Computed values

B2 CoGa [Pm-3m], +3.6% uniaxial strain along [001] by GW (G0W0 from PBE) → average DOS within approximately ±0.2 eV of the Fermi level 0.589 states/eV per atom, mean Fermi speed 2.589 10⁵ m/s
Pb2FeNbO6 [Fm-3m] by MS2 (remark: not the ground state) → average DOS within approximately ±0.2 eV of the Fermi level 0.390 states/eV per atom, spin polarization ratio near the Fermi energy -100 %, max. atomic spin moment ms 0.857 Bohr magnetons; vs measured: PbFe0.5Nb0.5O3 (alloy, rhombohedral perovskite, R3): ordered moment 0.8 μB (polycrystal, for Fe, 77 K, neutron diffraction)
Ta-Al-Pb compound Ta4AlPb [I422] by LDA → average DOS within approximately ±0.2 eV of the Fermi level 0.772 states/eV per atom
CoNiSi [P63/mmc], on the lattice of CoPdSi by PBEsol → average DOS within approximately ±0.2 eV of the Fermi level 0.853 states/eV per atom, max. atomic spin moment ms 0.000 Bohr magnetons
gallium bismuth sulfide GaBiS [C2/m] by rev-vdW-DF2 → average DOS within approximately ±0.2 eV of the Fermi level 0.047 states/eV per atom
yttrium rhenium platinum silicide Y2RePt3Si4 [P-4m2] by HSE06 → average DOS within approximately ±0.2 eV of the Fermi level 0.267 states/eV per atom
Nb-Cr-Fe compound Nb2Cr3Fe [R-3m] by LDA → average DOS within approximately ±0.2 eV of the Fermi level 1.610 states/eV per atom, max. atomic spin moment ms 0.000 Bohr magnetons
Hf3Zr2N5 [C2/m], on the lattice of Hf3Nb2N5 by LAK → average DOS within approximately ±0.2 eV of the Fermi level 0.290 states/eV per atom